Computed values

According to r2SCAN+rVV10, rhombohedral Ge₄Se₃Te (R3m) has a K/μ of 1.56, a longitudinal acoustic velocity of 3.50 km s⁻¹, a transverse elastic wave velocity vt of 2.06 km s⁻¹, an average sound velocity of 2.28 km s⁻¹, a Debye characteristic temperature of 234 K and a minimum phonon thermal conductivity of 0.50 W/mK. At the r2SCAN+rVV10 level, triclinic C₁₂H₁₄Cu₃I₃N₄S (P-1) shows a K/μ of 2.56, a longitudinal acoustic velocity of 2.86 km s⁻¹, a transverse elastic wave velocity vt of 1.45 km s⁻¹, an average sound velocity of 1.63 km s⁻¹, a Debye characteristic temperature of 207 K and a minimum phonon thermal conductivity of 0.59 W/mK.